{"compound": "tetragonal Ir2CoAl3", "space_group": "P4/mmm, No. 123", "method": "MACE-MPA-0 (machine-learned potential)", "formation enthalpy [eV/atom]": -0.84}